1. C18H8B2N4O4 (P-1, triclinic): r2SCAN+rVV10 shifted to the HSE06 gap optical constant n at 589 nm 1.64
2. AuRhF6 (C2/m): r2SCAN+rVV10 shifted to the HSE06 gap optical constant n at 589 nm 0.83
3. KUCl4 (C2/c, monoclinic): r2SCAN+U shifted to the HSE06 gap optical constant n at 589 nm 1.46
4. Tl2CuAuCl6 (I4/mmm, tetragonal): r2SCAN+rVV10 shifted to the HSE06 gap optical constant n at 589 nm 1.39
5. Ti2V4O9 (P-3c1, trigonal): r2SCAN+U shifted to the HSE06 gap optical constant n at 589 nm 2.78
6. C16H10Cl2N2O4 (P2_1/c, monoclinic): r2SCAN+rVV10 shifted to the HSE06 gap optical constant n at 589 nm 1.50
7. Li5Ni3Mn2O10 (P-1): r2SCAN+U shifted to the HSE06 gap optical constant n at 589 nm 1.81
8. Ca2N2I (C2/c, monoclinic): r2SCAN shifted to the HSE06 gap optical constant n at 589 nm 2.12